[r²SCAN ΔSCF] zircon (ZrSiO4), Zr vacancy, charge -2, atom: Zr with 7 O at 1.96 to 2.24 Å, 3.6 Å from the defect (remark: such values missed their lab check, which had only other elements): Zr 3d core-electron binding energy shift (ΔCEBE) relative to the pristine lattice = -0.69 eV, initial-state Zr 3d binding-energy shift with respect to the pristine crystal = -0.77 eV, core-hole screening component of the zirconium 3d XPS chemical shift vs. the defect-free crystal = 0.08 eV
[PBEsol ΔSCF on r²SCAN geometries] monoclinic zirconium dioxide [P2_1/c, monoclinic], Pb on the Zr site, charge 0, atom: Zr with 7 O at 2.05 to 2.28 Å, 3.5 Å from the defect (remark: such values missed their lab check, which had only other elements): Zr 3d core-electron binding energy shift (ΔCEBE) relative to the pristine lattice = -0.08 eV
[PBEsol ΔSCF on r²SCAN geometries] ordered Hf0.5Zr0.5O2 [Pc, monoclinic], Y on the Hf site, polar orthorhombic phase, Hf and Zr in alternate (001) planes, charge -1, atom: Zr with 7 O at 2.04 to 2.31 Å, 3.7 Å from the defect (remark: such values missed their lab check, which had only other elements): Zr 3d core-electron binding energy shift (ΔCEBE) relative to the pristine lattice = -0.24 eV
[PBEsol ΔSCF on HSE06 geometries] o-Hf0.5Zr0.5O2(100) on a-SiO2, Zr atom (bonded to 7 O at 2.00 to 2.33 Å; 3.0 Å from the defect's centre; 1.1 Å into the orthorhombic Hf0.5Zr0.5O2 from the interface) at interstitial H (charge +1; 1.4 Å into the amorphous SiO2 from the interface) in a stack (remark: atoms' shifts narrowly missed their lab check; one small model of the interface; the alloy is an ordered stand-in): Zr 3d CLS vs. the same atom with the defect absent = 0.53 eV, initial-state Zr 3d binding energy shift relative to the same atom in the defect-free structure = 0.56 eV, final-state contribution to the Zr 3d core-level shift relative to the same atom without the defect = -0.03 eV